Ni$_3$GeB (Im-3)
functional: DFT-r2SCAN
density: 7.83 g/cm³
energy above competing phases: 220 meV/atom
cohesive energy: 4.88 eV/atom
states at Fermi level: 0.52 per eV per atom

Lu3Al5O12 (Ia-3d)
functional: DFT-r2SCAN
density: 6.72 g/cm³
energy above competing phases: -22 meV/atom
cohesive energy: 6.81 eV/atom
measured: density 6.739 g/cm³ (theoretical density)

NaLiMgSnSe$_4$ (P2$_1$)
functional: r2SCAN+rVV10
density: 3.69 g/cm³
energy above competing phases: 33 meV/atom
cohesive energy: 3.41 eV/atom

BiRh$_{15}$(BO$_3$)$_{16}$ (R-3)
functional: B3LYP
density: 5.92 g/cm³

Cr$_3$BO$_6$ (Pnma)
functional: DFT-r2SCAN
density: 4.77 g/cm³
energy above competing phases: 20 meV/atom
cohesive energy: 5.83 eV/atom

HfZr$_3$Fe$_6$Al$_2$ (P3m1)
functional: DFT-r2SCAN
density: 7.67 g/cm³
energy above competing phases: 6 meV/atom
cohesive energy: 5.20 eV/atom
states at Fermi level: 0.53 per eV per atom

In$_3$Te$_2$ (R-3m)
functional: r2SCAN+rVV10
density: 6.61 g/cm³
energy above competing phases: 15 meV/atom
cohesive energy: 2.93 eV/atom
states at Fermi level: 0.33 per eV per atom

LiSiB$_6$ (Cmce)
functional: DFT-r2SCAN
density: 2.35 g/cm³
cohesive energy: 5.65 eV/atom

ordered Sc$_{0.2}$Al$_{0.8}$N (P6$_3$mc)
functional: DFT-r2SCAN
density: 3.42 g/cm³
energy above competing phases: 106 meV/atom
cohesive energy: 5.87 eV/atom

Ni$_3$Al$_2$Si$_3$ (R3m)
functional: DFT-r2SCAN
density: 5.05 g/cm³
energy above competing phases: 21 meV/atom
cohesive energy: 4.90 eV/atom
states at Fermi level: 0.18 per eV per atom

face-centered cubic platinum
functional: DFT (LDA)
density: 21.95 g/cm³
energy above competing phases: 0 meV/atom
states at Fermi level: 1.88 per eV per atom
measured: density 21.44 g/cm³ (polycrystal, tube)

CuIn3V4O16 (P2/m)
functional: r2SCAN+U
density: 4.62 g/cm³
energy above competing phases: 28 meV/atom

Ga(NH2)F2 (P212121)
functional: vdW-DF3-opt2
density: 3.67 g/cm³
energy above competing phases: 28 meV/atom

LiCo$_{15}$(TeO$_3$)$_8$F$_{16}$ (P1)
functional: r2SCAN+U
density: 5.40 g/cm³
energy above competing phases: 20 meV/atom

NaSr$_6$Ni$_4$O$_{15}$ (R32)
functional: DFT-r2SCAN
density: 5.23 g/cm³
energy above competing phases: 8 meV/atom
cohesive energy: 4.85 eV/atom
states at Fermi level: 0.40 per eV per atom

Cu2NiAl (I4/mmm)
functional: DFT-PBEsol
density: 7.64 g/cm³
energy above competing phases: 60 meV/atom
states at Fermi level: 0.42 per eV per atom